Calculations on a C atom (bonded to H, N and 2 C; one of 2 alike) of intact adsorbed SiH3(NiPr2) on bare a-InGaZnO4 surface (coverage 0.86 per nm²) with PBEsol ΔSCF on r2SCAN+rVV10 geometries (remark: its lab check passed, but had no case like this; one small patch, and a learned potential made the glass; partly dissociated, with a bond stretched by over 18%; at best metastable, as a reacted form is lower; a bond of the surface opens) yield a core-level C 1s binding energy (from the vacuum level of the adsorbate-free surface, calibrated to one measured line) of 292.04 eV.
Calculations on a C atom (in C8H21HfN2O2; bonded to 3 H and C; one of 2 alike) of the adsorbed product of the step O-Hf(NEtMe)3* + glycol → O-Hf(NEtMe)2(OCH2CH2OH)* + HNEtMe (earlier: Hf(NEtMe)4 binds at O-H and loses NEtMe as HNEtMe) on low-cristobalite SiO2 (101) facet terminated by single silanols at 4.9/nm² (coverage 0.61 per nm²) with HSE06 ΔSCF on r2SCAN+rVV10 geometries (remark: its lab check passed, but had no case like this; the product may have lower forms) yield a core-level C 1s binding energy (from the vacuum level of the adsorbate-free surface, calibrated to one measured line) of 289.91 eV.
Calculations on a C atom (bonded to H and 2 C) of intact adsorbed hexafluoroacetylacetone (enol) on Mo(110), with half a layer of O in threefold hollows (2×1) (coverage 0.89 per nm²) with RPBE ΔSCF on r2SCAN+rVV10 geometries (remark: its lab check passed, but had no case like this; at best metastable, as a reacted form is lower) yield a core-level C 1s binding energy (from the Fermi level, calibrated to one measured line) of 284.18 eV.
Calculations on a C atom (bonded to 2 H, C and Al; C-C 1.53 Å, C-Al 1.99 Å; one of 2 alike) of intact adsorbed AlEt3 on bare Si(100), with buckled dimers (p(2×2)) (coverage 0.85 per nm²) with HSE06 ΔSCF on r2SCAN+rVV10 geometries (remark: its lab check passed, but had no case like this; at best metastable, as a reacted form is lower) yield a core-level C 1s binding energy (from the vacuum level of the adsorbate-free surface, calibrated to one measured line) of 287.90 eV.
With PBEsol ΔSCF on r2SCAN+rVV10 geometries, we obtain for a C atom (in C5HF6O2; bonded to H and 2 C) of reacted hexafluoroacetylacetone (enol) (split into C5HF6O2 (on Hf) and H (on O)) on hydroxylated (-111) face of monoclinic-phase HfO2 bearing 2.3 terminal and 2.3 bridging OH groups per square nanometer (coverage 0.76 per nm²) (remark: its lab check passed, but had no case like this; other products may be lower) a core-level C 1s binding energy (from the vacuum level of the adsorbate-free surface, calibrated to one measured line) of 290.10 eV.
Calculations on a C atom (in C5H7CuO2; bonded to 3 H and C; C-C 1.50 Å) of the adsorbed product of the step Cu(acac)2 → Cu(acac)* + acac* on adsorbate-free Ru (0001) facet (coverage 0.99 per nm²) with RPBE ΔSCF on r2SCAN+rVV10 geometries (remark: its lab check passed, but had no case like this; the product may have lower forms) yield a core-level C 1s binding energy (from the Fermi level, calibrated to one measured line) of 284.94 eV.